Calculations on HfGeS (P4/nmm) with DFT-r2SCAN yield an a-axis plasma energy of 3.7 eV and a c-axis plasma frequency of 1.1 eV.
Calculations on Na3Y2ScSe6 (C2/m) (at 300 K) with r²SCAN+rVV10 yield a phonon frequency below which 50% of the heat is carried for a grain size of 100 nm of 74 1/cm and a phonon frequency below which 90% of the heat is carried for a grain size of 100 nm of 146 1/cm.
Calculations on D022 NbPd3 with DFT-r2SCAN yield an a-axis plasma energy of 4.9 eV and a c-axis plasma frequency of 3.6 eV.
Calculations on Sm2OSeF2 (No. 176) with DFT-r2SCAN (remark: without LO-TO splitting) yield a highest Γ-point phonon frequency of 532 1/cm.
With DFT-r2SCAN, we obtain for SrLaScO4 (Cmc21) (remark: has imaginary modes) an electronic part of the relative permittivity (ε_el) of 4.21, a refr. index of 2.05, a linear birefringence of 0.039, a normal-incidence reflectivity from ε_∞ of 0.119, an electronic polarizability of 12.7 Å³ per formula unit and a highest polar longitudinal optical phonon frequency of 739 1/cm.
Calculations on K2NiP2 (No. 63) with DFT-r2SCAN yield a formation energy per atom of -0.58 eV atom⁻¹.
With r²SCAN+rVV10 and r²SCAN, we obtain for CdAlBiTe (No. 160) (remark: signs depend on the cell's orientation) a piezoelectric polarisation per unit strain, e15 of 0.04 C m⁻², a piezoelectric polarisation per unit strain, e22 of 0.06 C m⁻², a piezoelectric polarisation per unit strain, e31 of 0.05 C m⁻² and a piezoelectric polarisation per unit strain, e33 of 0.01 C m⁻².
Calculations on holes in Li3TbBi2 (P-3m1) with r²SCAN + SOC (remark: The undoped crystal's own electrons and holes change the coefficient by 10 μV/K or more up to 10²⁰ per cm³ at 300 K, up to 10²⁰ at 600 K and up to 10²⁰ at 900 K, and the second set's often at heavier doping and lower temperature too. Those values, of which some even have their sign reversed, hang on the overlap, and on giving electrons and holes the same relaxation time. r2SCAN can close a real gap. In the DFT code and without spin-orbit coupling, HSE06 gives these bands a gap of 0.02 eV) yield a S at carrier concentration 1e+18 cm⁻³ and T = 600 K of -24 uV/K, a S at carrier concentration 1e+19 cm⁻³ and T = 600 K of -23 uV/K, a S at carrier concentration 1e+20 cm⁻³ and T = 600 K of -8 uV/K and a S at carrier concentration 1e+21 cm⁻³ and T = 600 K of 30 uV/K.
Calculations on Ag2Ga2GeO6 (No. 12) with r²SCAN + SOC yield an intrinsic electrical conductivity divided by the relaxation time at 900 K of 0.0013 ×10¹⁸ per Ω m s.
With r²SCAN + SOC, we obtain for holes in the valence band of cobalt diphosphide (No. 14) (remark: The undoped crystal's own electrons and holes change the coefficient by 10 μV/K or more up to 10¹⁹ per cm³ at 600 K and up to 10²⁰ at 900 K, and the second set's often at heavier doping and lower temperature too. Those values hang on the gap, and on giving electrons and holes the same relaxation time. r2SCAN usually makes a gap too narrow. HSE06 gives these bands a gap of 0.77 eV) a maximum power factor divided by relaxation time at 300 K of 18 ×10¹⁰ W/(m K² s), a maximum power factor divided by relaxation time at 600 K of 46 ×10¹⁰ W/(m K² s) and a maximum power factor divided by relaxation time at 900 K of 66 ×10¹⁰ W/(m K² s).
Calculations on lanthanum yttriate (No. 73) (absolute temperature 300 K) with DFT-r2SCAN yield a third-order anharmonic force in classically sampled thermal configurations as a percent of the harmonic force of 15, a percent of heat-carrying phonon scattering due to four-phonon processes of 3 and a percentage of κ_lat carried by phonon coherences of 10.
With r²SCAN + SOC, we obtain for holes in K2PtC2 (P-3m1) (remark: The undoped crystal's own electrons and holes change the coefficient by 10 μV/K or more up to 10¹⁸ per cm³ at 600 K and up to 10¹⁹ at 900 K, and the second set's often at heavier doping and lower temperature too. Those values hang on the gap, and on giving electrons and holes the same relaxation time. r2SCAN usually makes a gap too narrow. HSE06 gives these bands a gap of 1.32 eV) a S at carrier concentration 1e+18 cm⁻³ and T = 300 K of 687 uV/K, a S at carrier concentration 1e+19 cm⁻³ and T = 300 K of 489 uV/K, a S at carrier concentration 1e+20 cm⁻³ and T = 300 K of 290 uV/K and a S at carrier concentration 1e+21 cm⁻³ and T = 300 K of 85 uV/K.